DFT results

- Bi2O2Te(103) (I4/mmm) on a BaSnO3(110) (Pm-3m) substrate: r2SCAN+rVV10 ideal work of separation 1.02 J/m^2, minimum atom–atom distance between film and substrate 2.03 angstrom, potential step due to the interface dipole -0.661 eV
- Fm-3m Pt(110) on P-43m Cu3TaS4(110), fit 2: r2SCAN+rVV10 (remark: this method failed a lab check: work of separation) ideal work of separation 2.41 J/m^2
- P63/mmc LiNbO2(0001) on P63/mmc WSe2(0001): r2SCAN+rVV10 ideal work of separation 0.548 J/m^2, minimum atom–atom distance between film and substrate 2.82 angstrom, potential step due to the interface dipole -2.39 eV
- TaNi2(110) (I4/mmm) on a W(111) (Im-3m) substrate: r2SCAN+rVV10 ideal work of separation 5.59 J/m^2, minimum atom–atom distance between film and substrate 2.30 angstrom, contact potential difference 0.637 eV
- AlInP2(100) (P-4m2) [zincblende (110)] on a CeO2(110) (Fm-3m) substrate: r2SCAN+rVV10 ideal work of separation 1.93 J/m^2, minimum atom–atom distance between film and substrate 1.78 angstrom, potential step due to the interface dipole 2.29 eV
- CaMg2Sb2(0001) (P-3m1) on a Mg3Sb2(10-11) (P-3m1) substrate, lattice match 2: r2SCAN+rVV10 ideal work of separation 1.01 J/m^2, minimum atom–atom distance between film and substrate 2.87 angstrom, potential step due to the interface dipole -0.166 eV
- NaMgAs(101) (P4/nmm) on a Pr2O2Te(103) (I4/mmm) substrate, lattice match 2: r2SCAN+rVV10 ideal work of separation 0.885 J/m^2, minimum atom–atom distance between film and substrate 1.97 angstrom, potential step due to the interface dipole -0.320 eV
- Cmmm Ta5B6(111) on P63/mmc SrAgP(10-10): r2SCAN+rVV10 (remark: this method failed a lab check: work of separation) ideal work of separation 2.27 J/m^2
- MnSb(10-10) (P63/mmc) on a Si2CN4(100) (Aea2) substrate: r2SCAN+rVV10 (remark: this method failed a lab check: work of separation) ideal work of separation 0.798 J/m^2
- V3Si(100) (Pm-3n) on a BaTe2(112) (I4/mcm) substrate: r2SCAN+rVV10 (remark: this method failed a lab check: work of separation) ideal work of separation 2.08 J/m^2
- Au(110) (Fm-3m) on a Ba2ZnBi2(010) (Ibam) substrate, lattice match 2: r2SCAN+rVV10 (remark: this method failed a lab check: work of separation) ideal work of separation 1.39 J/m^2
- Rh(001) on Si-ended La2SiO5(010) (X1 oxyorthosilicate structure): r2SCAN+rVV10 (remark: this method failed a lab check: a work of adhesion's change between two substrates) ideal work of separation 1.13 J/m^2, min(W_sep, 2γ_metal) 1.13 J/m^2, contact angle (CA) 129 degrees
- C2/m CuNbO3(021) on P-3m1 PtS2(0001): r2SCAN+rVV10 ideal work of separation 0.380 J/m^2, minimum atom–atom distance between film and substrate 2.42 angstrom, potential step due to the interface dipole 0.163 eV
- BN(110) (F-43m) on a Na2S(110) (Fm-3m) substrate, lattice match 2: r2SCAN+rVV10 ideal work of separation 0.499 J/m^2, minimum atom–atom distance between film and substrate 2.00 angstrom, potential step due to the interface dipole 1.73 eV
- Mg(0001) (P63/mmc) on a ScAuSn(100) (F-43m) substrate: r2SCAN+rVV10 (remark: this method failed a lab check: work of separation) ideal work of separation 1.53 J/m^2
- TiS3(001) (P21/m) on an InNbO4(010) (P2/c) substrate: r2SCAN+rVV10 ideal work of separation 0.371 J/m^2, minimum atom–atom distance between film and substrate 2.99 angstrom, potential step due to the interface dipole -0.545 eV
- MoS2(0001) (P63/mmc) on a Cu2CdSnTe4(103) (I-42m) substrate: r2SCAN+rVV10 ideal work of separation 0.236 J/m^2, minimum atom–atom distance between film and substrate 2.28 angstrom, potential step due to the interface dipole -0.0881 eV
- Ca3Ti2O7(100) (Cmc21) on a CdCN2(01-12) (R-3m) substrate: r2SCAN+rVV10 ideal work of separation 0.757 J/m^2, minimum atom–atom distance between film and substrate 2.35 angstrom, potential step due to the interface dipole -1.07 eV
- CaF2(111) (Fm-3m) on a CaZnF4(112) (I41/a) substrate: r2SCAN+rVV10 ideal work of separation 1.14 J/m^2, minimum atom–atom distance between film and substrate 2.01 angstrom, potential step due to the interface dipole -0.809 eV
- Bi4Ge3O12(100) (I-43d) on a K2HgO2(001) (I4/mmm) substrate: r2SCAN+rVV10 ideal work of separation 0.428 J/m^2, minimum atom–atom distance between film and substrate 2.22 angstrom, potential step due to the interface dipole 1.40 eV
- R-3c AlF3(10-14) on F-43m ZnSe(110): r2SCAN+rVV10 ideal work of separation 0.534 J/m^2, minimum atom–atom distance between film and substrate 2.08 angstrom, potential step due to the interface dipole 1.84 eV
- Sb2S3(101) (Pnma) on a BaTiO3(100) (P4mm) substrate: r2SCAN+rVV10 ideal work of separation 0.617 J/m^2, minimum atom–atom distance between film and substrate 2.14 angstrom, potential step due to the interface dipole 1.07 eV
- RuAl2(001) (Fddd) on a BaCl2(001) (Pnma) substrate: r2SCAN+rVV10 ideal work of separation 0.616 J/m^2, minimum atom–atom distance between film and substrate 2.66 angstrom, potential step due to the interface dipole 1.06 eV
- Tl(0001) on SiO2(0001) (quartz structure): r2SCAN+rVV10 (remark: this method failed a lab check: a work of adhesion's change between two substrates) ideal work of separation 0.240 J/m^2, min(W_sep, 2γ_metal) 0.237 J/m^2, contact angle (CA) 120 degrees
- P6/mmm ZrB2(10-11) on P63/mmc Sc2O2S(0001): r2SCAN+rVV10 (remark: this method failed a lab check: work of separation) ideal work of separation 1.26 J/m^2
- Fm-3m Cu(111) on Pm-3m PdCu3(111): r2SCAN+rVV10 ideal work of separation 3.77 J/m^2, minimum atom–atom distance between film and substrate 2.51 angstrom, contact potential difference -0.141 eV
- Li(110) (Im-3m) on a PaIr3(100) (Pm-3m) substrate: r2SCAN+rVV10 ideal work of separation 3.62 J/m^2, minimum atom–atom distance between film and substrate 2.56 angstrom, contact potential difference -1.81 eV
- Pr(0001) (P63/mmc) on an YB4(100) (P4/mbm) substrate: r2SCAN+rVV10 ideal work of separation 2.98 J/m^2, minimum atom–atom distance between film and substrate 2.77 angstrom, contact potential difference -0.418 eV
- BaAg2(011) (Imma) on a W(100) (Im-3m) substrate, lattice match 3: r2SCAN+rVV10 ideal work of separation 2.26 J/m^2, minimum atom–atom distance between film and substrate 2.77 angstrom, contact potential difference -2.05 eV
- LaMg(111) (Pm-3m) on a Ru(0001) (P63/mmc) substrate: r2SCAN+rVV10 ideal work of separation 3.11 J/m^2, minimum atom–atom distance between film and substrate 2.41 angstrom, contact potential difference -2.64 eV
- Au(111) (Fm-3m) on a FeSi(110) (P213) substrate, lattice match 4: r2SCAN+rVV10 (remark: this method failed a lab check: work of separation) ideal work of separation 2.67 J/m^2
- I4/mmm Pt2Si(101) on Cmcm Al2TiO5(010): r2SCAN+rVV10 (remark: this method failed a lab check: work of separation) ideal work of separation 0.815 J/m^2